Ag24CoP24S23 in P1 by r²SCAN → formation energy -0.1 eV/atom
Gd5Ru2O12 in C2/m by r²SCAN → formation energy -2.9 eV/atom
CdAl4As4Se in R3m by r2SCAN+rVV10 → formation energy -0.6 eV/atom
Zr2Rh3Pd3 in Pmmm by r²SCAN → formation energy -0.8 eV/atom
KNaGeO3 in Pna21 by HSE06 → formation energy -1.8 eV/atom
orthorhombic LaInO3 in Pnma by r2SCAN+rVV10 → formation energy -2.9 eV/atom
Mg3HgTe4 in P-43m by r2SCAN+rVV10 → formation energy -0.8 eV/atom
Co3Be5 in Cmmm by r²SCAN → formation energy -0.2 eV/atom
boron monoselenide in R-3m by r²SCAN → formation energy -0.2 eV/atom
Tl2TiO3 in Pnma by r²SCAN → formation energy -2.0 eV/atom
PdSnSe3 in C2/m by r2SCAN+rVV10 → formation energy -0.4 eV/atom
FeGe8As7Te20 in Cm by r2SCAN+rVV10 → formation energy 0.0 eV/atom
Ba2SbI in R-3m by r2SCAN+rVV10 → formation energy -1.7 eV/atom
Ba3NiO4 in R-3c by HSEsol → formation energy -2.4 eV/atom
VNiB in Pnma by PBEsol → formation energy -0.6 eV/atom
Mg31Ru32AsP32 in Cm by r²SCAN → formation energy -0.7 eV/atom
Y15AlGe16O56 in Cm by r²SCAN → formation energy -2.8 eV/atom
Sc16MgCo24Ir7 in C2/m by r²SCAN → formation energy -0.4 eV/atom
LaNd63 in Fm-3m by r²SCAN → formation energy 0.0 eV/atom
Bi2Ga2Te5 in P-3m1 by LDA → formation energy -0.2 eV/atom
Rb2Hg3Se4 in Ibam by r2SCAN+rVV10 → formation energy -0.7 eV/atom
Zr4PbC3 in R-3m by r²SCAN → formation energy -0.9 eV/atom
Sc32Mg16BO16 in R3m, no spin by r²SCAN → formation energy -1.6 eV/atom
Zn3BeO4 in I-42m by r²SCAN → formation energy -1.9 eV/atom